DFT results

Crystal; Space group; Case; Method; Remark; Result
Pt (platinum); Fm3̄m, #225; B interstitial migration; r²SCAN+rVV10 + harmonic transition-state theory on rescaled r²SCAN geometries and vibrations; "the same calculation in r2SCAN missed its lab check on diffusivities; run without spin, though r2SCAN would give the crystal moments"; "common logarithm of the diffusion constant in m² s⁻¹ at 100 °C -23.0; common logarithm of the diffusion constant in m² s⁻¹ at 400 °C -15.5; common logarithm of the diffusion constant in m² s⁻¹ at 800 °C -12.0; apparent activation energy of the diffusion coefficient at 400 °C 1.25 eV; log10 of the diffusion pre-exponential factor D0 (m²/s) at 400 °C -6.1"
t-phase ZrO₂ (space group P42/nmc) with 6.25 cation% Ce; -; in-plane lattice fixed to the polar phase's (001) plane at -1% biaxial strain, most stable orientation of this phase, one Zr₃₀Ce₂O₆₄ special quasirandom structure; r2SCAN; not checked against measurements; average high-frequency dielectric constant ε∞ 5.20
MoSi2; I4/mmm; Cu on Mo's site; r2SCAN; -; "partial charge on copper from Bader analysis 0.01 e; local magnetic moment on Cu 0.0 μ_B; relaxation volume 0.2 Å³; nearest Cu–Si separation 2.61 Å; nearest Cu–Mo separation 3.20 Å"
hydroxylated monoclinic HfO₂(1̄11) surface (2.3 terminal OH/nm², 2.3 bridging OH/nm²); -; "N atom (bonded to 2 C and Hf; one of 2 alike) of intact adsorbed Hf(NMe2)4, surface coverage 0.76 nm⁻²"; r²SCAN ΔSCF on r²SCAN+rVV10 geometries; "not checked against measurements; at best metastable, as a reacted form is lower"; "N 1s CLS vs. the N site with one Hf and 2 C as bonded neighbours in gas-phase TDMAHf -0.34 eV; ΔBE_initial(N 1s) relative to N bound to 2 C and Hf in gas-phase TDMAHf 0.57 eV; N 1s BE shift, final-state part (ref. N bonded to 2 C and Hf in TDMAH gas) -0.91 eV"